DFT results

Rb2TeAt6 (#87), (101) surface plane, t_film = 20.2 Å
functional: HSEsol
calculated smallest direct gap: 1.740 eV

AcAt3 (#176), (0001) surface plane, t_film = 7.4 Å
functional: SCAN+rVV10
calculated smallest direct gap: 2.574 eV

KAlTi2O6 (C2/c), (100) surface, 8.4 Å film
functional: PBEsol
calculated smallest direct gap: 0.968 eV

indium gallium aluminum phosphide InGa3Al2P6 (#5), (100) surface plane, t_film = 17.6 Å
functional: N12-SX
calculated smallest direct gap: 1.888 eV

ilmenite-type ZnSiO3 (R-3), (11-20) surface, 9.5 Å film
functional: LDA
calculated smallest direct gap: 2.926 eV

Zn2SiF8 (#12), (001) surface plane, t_film = 8.5 Å
functional: HSE06
calculated smallest direct gap: 7.278 eV

rubidium gold carbide RbAuC2 (#123), (110) surface plane, t_film = 12.6 Å
functional: HSE06
calculated smallest direct gap: 3.019 eV

cadmium zinc telluride Cd4ZnTe5 (#82), (100) surface plane, t_film = 5.1 Å
functional: HSE06
calculated smallest direct gap: 2.466 eV
observed: Cd0.8Zn0.2Te (alloy, F-43m): optical gap = 1.57 eV (300 K, transmission cut-on energy, optical transmission)

potassium lithium magnesium oxide KLiMgO2 (#12), (100) surface plane, t_film = 9.3 Å
functional: r2SCAN
calculated smallest direct gap: 3.356 eV

MgCdSeTe (#9), (010) surface plane, t_film = 4.4 Å
functional: PBEsol
calculated smallest direct gap: 2.477 eV

cesium palladium mercury chloride Cs2PdHgCl6 (#139), (100) surface plane, t_film = 14.8 Å
functional: PBEsol
calculated smallest direct gap: 1.048 eV

zirconium sulfide ZrS2 (#227), (001) surface plane, t_film = 5.1 Å
functional: HISS
calculated smallest direct gap: 2.751 eV